Q: What does LC-ωPBE-D3(BJ)/SMD//B3LYP-D4 give for the aqueous GaCl₂(H₂O)-NH₂ + HF reaction (Ga–N cleavage, GaN cluster model) (1 M etchant, 3 more waters treated explicitly, bond from the metal to the incoming group forms first) (remark: this method missed its lab check; the metal has fewer neighbors than in many solids, so may react far more easily than its film; the metal may hold too few waters; ωB97M-V's barriers on metals are below measured ones)?
A: The activation free energy at 25 °C (largest rise from the reactants or any earlier minimum) is 48.2 kJ mol⁻¹ and the per-bond log10 TST rate (rate in s⁻¹) for 1 M etchant at T = 25 °C is 4.4.

Q: What does ωB97M-V/C-PCM//B3LYP-D4 give for the aqueous cleavage of the Si-O bond of SiF3-OTi(OH)3 (a cluster model of a silicate of Ti) by OH⁻ (3 further explicit waters, etchant at 1 mol/L, associative path) (remark: this method missed its lab check; the metal has fewer neighbors than in many solids, so may react far more easily than its film; the metal may hold too few waters; forms with a further bridge, which can be much lower, were left out)?
A: The activation free energy at 25 °C (largest rise from the reactants or any earlier minimum) is 55.3 kJ mol⁻¹ and the per-bond log10 TST rate (rate in s⁻¹) for 1 M etchant at T = 25 °C is 3.1.

Q: What does LC-ωPBE-D3(BJ)/SMD//B3LYP-D4 give for the water-phase oxidation of Si-H in the SiGe model cluster SiH₂(GeH₃)-H by H₂O₂ with HF (3 more explicit waters, c(etchant) = 1 mol/L, etchant preassembled, oxidation in multiple steps) (remark: this method missed its lab check)?
A: The activation free energy at 25 °C (largest rise from the reactants or any earlier minimum) is 160.1 kJ mol⁻¹ and the log₁₀(k_TST/s⁻¹) per bond (25 °C, [preassociated etchant] = 1 M) is -15.2.

Q: What does LC-ωPBE-D3(BJ)/SMD//B3LYP-D4 give for the aqueous acid etch step on an oxidized Ti nitride surface (cluster TiF₃-NH₂, Ti-N bond hydrolyzed with H₃O⁺) (extra explicit H2O: 3, etchant: 1 mol/L, reaction type: hydrolysis) (remark: this method missed its lab check; the metal has fewer neighbors than in many solids, so may react far more easily than its film; the metal may hold too few waters; ωB97M-V's barriers on metals are below measured ones)?
A: The activation free energy at 25 °C (largest rise from the reactants or any earlier minimum) is 68.3 kJ mol⁻¹ and the per-bond log10 TST rate (rate in s⁻¹) for 1 M etchant at T = 25 °C is 0.8.

Q: What does ωB97M-V/C-PCM//B3LYP-D4 give for the In–P bond-breaking reaction of the InP model cluster In(OH)₂(H₂O)-PH₂ with AcOH in water (1 M etchant, 3 more waters treated explicitly, bond from the metal to the incoming group forms first) (remark: this method missed its lab check; the metal has fewer neighbors than in many solids, so may react far more easily than its film; the metal may hold too few waters; ωB97M-V's barriers on metals are below measured ones)?
A: The activation free energy at 25 °C (largest rise from the reactants or any earlier minimum) is 95.7 kJ mol⁻¹ and the per-bond log10 TST rate (rate in s⁻¹) for 1 M etchant at T = 25 °C is -4.0.

Q: What does ωB97M-V/C-PCM//B3LYP-D4 give for the aqueous oxidation of the Si-Si bond of Si(OH)-Si at a corner of a ten-atom cage cut from silicon and capped with H, as on a (111) face (a cluster model of silicon) by H2O2 with F⁻ (3 further explicit waters, etchant at 1 mol/L, its parts already together, multistep oxidation) (remark: this method missed its lab check)?
A: The activation free energy at 25 °C (largest rise from the reactants or any earlier minimum) is 66.7 kJ mol⁻¹ and the log₁₀(k_TST/s⁻¹) per bond (25 °C, [preassociated etchant] = 1 M) is 1.1.

Q: What does ωB97M-V/C-PCM//B3LYP-D4 give for the aqueous cleavage of the Si-Br bond of Si(SiH3)3-Br (a cluster model of silicon after a halogen's etch) by HO2⁻ (keeping its O-O bond) (explicit solvation by 3 further H2O, 1 mol dm⁻³ etchant, associative mechanism as an alternative to the lowest route found) (remark: this method missed its lab check; rough, as a constrained structure stands in for a saddle)?
A: The activation free energy at 25 °C (largest rise from the reactants or any earlier minimum) is 26.1 kJ mol⁻¹.

Q: What does LC-ωPBE-D3(BJ)/SMD//B3LYP-D4 give for the wet-etch reaction in which aqueous OH⁻ breaks the Si-Si bond of silicon modeled as a Si(OH)₃-SiH(SiH₃)₂ cluster (1 M etchant, 3 more waters treated explicitly, associative channel) (remark: this method missed its lab check)?
A: The activation free energy at 25 °C (largest rise from the reactants or any earlier minimum) is 52.8 kJ mol⁻¹ and the per-bond log10 TST rate (rate in s⁻¹) for 1 M etchant at T = 25 °C is 3.5.

Q: What does PBE0-D3(BJ)/SMD//B3LYP-D4 give for aqueous HF/HCl etching of the Si-O bond of Si(OH)₂F-OH (3 extra explicit H2O, [preassociated etchant] = 1 M, associative mechanism) (remark: this method missed its lab check)?
A: The activation free energy at 25 °C (largest rise from the reactants or any earlier minimum) is 46.4 kJ mol⁻¹ and the log₁₀(k_TST/s⁻¹) per bond (25 °C, [preassociated etchant] = 1 M) is 4.7.

Q: What does ωB97M-V/C-PCM//B3LYP-D4 give for H₂O₂ oxidation of the Si–H bond in Si(OSiH₃)(SiH₃)₂-H in water in the presence of HCl (cluster model of native oxide on Si) (3 extra explicit water molecules, etchant 1 M with components pre-complexed, non-lowest alternative, concerted one-step oxidation) (remark: this method missed its lab check; probably too high, as this functional overestimates saddles with a long O-O bond)?
A: The activation free energy at 25 °C (largest rise from the reactants or any earlier minimum) is 129.9 kJ mol⁻¹.

Q: What does PBE0-D3(BJ)/SMD//B3LYP-D4 give for the aqueous cleavage of the Si-Si bond of Si(OH)2-Si on an edge of a ten-atom cage cut from silicon and capped with H, as on a (100) face (a cluster model of silicon) by HF2⁻ (3 further explicit waters, etchant at 1 mol/L, an alternative to the lowest path found, associative path) (remark: this method missed its lab check)?
A: The activation free energy at 25 °C (largest rise from the reactants or any earlier minimum) is 70.0 kJ mol⁻¹.

Q: What does PBE0-D3(BJ)/SMD//B3LYP-D4 give for the HF-mediated splitting of the Hf–O bond in the HfF₃-OSi(OH)₃ cluster model of hafnium silicate in aqueous media (1 M etchant, 3 more waters treated explicitly, bond from the metal to the incoming group forms first) (remark: this method missed its lab check; the metal has fewer neighbors than in many solids, so may react far more easily than its film; the metal may hold too few waters; ωB97M-V's barriers on metals are below measured ones; forms with a further bridge, which can be much lower, were left out)?
A: The activation free energy at 25 °C (largest rise from the reactants or any earlier minimum) is 37.1 kJ mol⁻¹ and the per-bond log10 TST rate (rate in s⁻¹) for 1 M etchant at T = 25 °C is 6.3.

Task: estimate the r2SCAN-D4/SMD//B3LYP-D4 result for the aqueous cleavage of the Si-H bond of SiH2(CH3)-H (a cluster model of hydrogen-rich SiC or SiCO) by water (neat H₂O, direct path not via an adduct, 3 added explicit H₂O) (remark: this method missed its lab check).
Answer: activation free energy at 25 °C (largest rise from the reactants or any earlier minimum) 118.4 kJ mol⁻¹ and log10 k (Eyring, per bond, k in s⁻¹, 25 °C, pure water) -7.9

Task: estimate the r2SCAN-D4/SMD//B3LYP-D4 result for the oxidation of the Ge-Ge bond in the Ge(OH)₃-GeH₃ cluster (a model for germanium) by H₂O₂ in the presence of HCl in aqueous medium (3 explicit H2O added, c(etchant) = 1 mol/L, etchant parts already associated, alternative path other than the lowest, multistep oxidation) (remark: this method missed its lab check; ωB97M-V's barriers for Ge and SiGe are far above those from measured etch rates).
Answer: activation free energy at 25 °C (largest rise from the reactants or any earlier minimum) 65.2 kJ mol⁻¹

Task: estimate the PBE0-D3(BJ)/SMD//B3LYP-D4 result for the aqueous cleavage of the In-As bond of In(OH)2(H2O)-AsH2 (a cluster model of InAs) by HF (6 further explicit waters, etchant at 1 mol/L, a path on which the metal first binds the new group) (remark: this method missed its lab check; the metal has fewer neighbors than in many solids, so may react far more easily than its film; the metal may hold too few waters; ωB97M-V's barriers on metals are below measured ones).
Answer: Gibbs energy of activation at 25 °C taken as the largest increase from the reactants or any preceding minimum on or off the reaction path 84.7 kJ mol⁻¹ and per-bond log10 TST rate (rate in s⁻¹) for 1 M etchant at T = 25 °C -2.0

Q: What does LC-ωPBE-D3(BJ)/SMD//B3LYP-D4 give for Si–H bond cleavage in the silicon cluster model Si(SiH₃)₃-H by HF₂⁻ in aqueous solution (6 additional explicit H₂O, etchant at 1 mol L⁻¹, alternative pathway (direct, no adduct) rather than the lowest found) (remark: this method missed its lab check)?
A: The activation free energy at 25 °C (largest rise from the reactants or any earlier minimum) is 103.0 kJ mol⁻¹.

Task: estimate the LC-ωPBE-D3(BJ)/SMD//B3LYP-D4 result for the aqueous oxidation of the Ge-Si bond of Ge(SiH3)(OH)F-SiH3 (a cluster model of SiGe) by peracetic acid (3 further explicit waters, etchant at 1 mol/L, an alternative to the lowest path found, multistep oxidation) (remark: this method missed its lab check; ωB97M-V's barriers for Ge and SiGe are far above those from measured etch rates).
Answer: activation free energy at 25 °C (largest rise from the reactants or any earlier minimum) 82.9 kJ mol⁻¹

Q: What does PBE0-D3(BJ)/SMD//B3LYP-D4 give for Ge(OGeH₃)₂(OH)–OGeH₃ + H₃O⁺(aq) (Ge–O acid hydrolysis, GeO₂ cluster model) (explicit solvation by 3 further H2O, 1 mol dm⁻³ etchant, associative mechanism as an alternative to the lowest route found) (remark: this method missed its lab check; probably too high, as the hydronium must stay beside the bond)?
A: The activation free energy at 25 °C (largest rise from the reactants or any earlier minimum) is 49.6 kJ mol⁻¹.

Task: estimate the LC-ωPBE-D3(BJ)/SMD//B3LYP-D4 result for the aqueous In–As oxidation reaction between H₂O₂ and the In(OH)₂(H₂O)–AsH₂ molecular cluster model of InAs (alternative path (not the lowest found) via multi-step oxidation, 2 extra explicit waters, 1 M etchant) (remark: this method missed its lab check; the metal has fewer neighbors than in many solids, so may react far more easily than its film; the metal may hold too few waters; ωB97M-V's barriers on metals are below measured ones).
Answer: activation free energy at 25 °C (largest rise from the reactants or any earlier minimum) 141.4 kJ mol⁻¹

Task: estimate the r2SCAN-D4/SMD//B3LYP-D4 result for HF₂⁻-induced splitting of Ge(OH)₃-OGe(OH)₃ (GeO₂ model cluster) at its Ge–O bond under aqueous conditions (1 M etchant, 6 more waters treated explicitly, associative channel) (remark: this method missed its lab check).
Answer: activation free energy at 25 °C (largest rise from the reactants or any earlier minimum) 13.7 kJ mol⁻¹ and per-bond log10 TST rate (rate in s⁻¹) for 1 M etchant at T = 25 °C 10.4

Task: estimate the r2SCAN-D4/SMD//B3LYP-D4 result for B-O bond cleavage in the borosilicate glass cluster model B(OH)F-OSi(OH)₃ by HF together with H₃PO₄ in aqueous solution (3 extra explicit H2O, [preassociated etchant] = 1 M, associative mechanism) (remark: this method missed its lab check; rough, as its top isn't a saddle).
Answer: activation free energy at 25 °C (largest rise from the reactants or any earlier minimum) 50.0 kJ mol⁻¹ and log₁₀(k_TST/s⁻¹) per bond (25 °C, [preassociated etchant] = 1 M) 4.0

Task: estimate the r2SCAN-D4/SMD//B3LYP-D4 result for H₃PO₄-mediated Si–O bond cleavage of Si(OH)₃-OH in water (1 M etchant, no further explicit water, associative pathway, an alternative to the lowest one found) (remark: this method missed its lab check).
Answer: activation free energy at 25 °C (largest rise from the reactants or any earlier minimum) 52.8 kJ mol⁻¹

Task: estimate the LC-ωPBE-D3(BJ)/SMD//B3LYP-D4 result for H₃O⁺-promoted acid hydrolysis of the Si–N bond at the Si(NH₂)₂-NH unit of the silicon nitride model ring Si(NH₂)₂NH(SiH₂NH)₃ in water (3 additional explicit water molecules, 1 M etchant, associative mechanism, second alternative to the lowest pathway found) (remark: this method missed its lab check; ωB97M-V's Si-N barriers are far below those from measured etch rates).
Answer: activation free energy at 25 °C (largest rise from the reactants or any earlier minimum) 65.7 kJ mol⁻¹

Task: estimate the ωB97M-V/SMD//B3LYP-D4 result for the aqueous Zr(OH)F₂-OZr(OH)₃ + HCl reaction (Zr–O cleavage, ZrO₂ cluster model) (route starting with metal binding of the new group, in 1 M pre-associated etchant with 3 extra explicit solvent waters) (remark: this method missed its lab check; the metal has fewer neighbors than in many solids, so may react far more easily than its film; the metal may hold too few waters; ωB97M-V's barriers on metals are below measured ones; forms with a further bridge, which can be much lower, were left out).
Answer: activation free energy at 25 °C (largest rise from the reactants or any earlier minimum) 52.4 kJ mol⁻¹ and log₁₀(k_TST/s⁻¹) per bond (25 °C, [preassociated etchant] = 1 M) 3.6